Computed values

Compound & Symmetry & Method & Remark & Result \\
\hline
IrZrLiGe & F$\bar{4}$3m & HSE06 & without LO-TO splitting & highest optical phonon frequency at Γ 401 cm-1 \\
Be$_2$CdS$_2$Se & Imm2 & vdW-DF3-opt2 & doubtful & m$_h$* (harmonic average over directions) 0.761 m_0 \\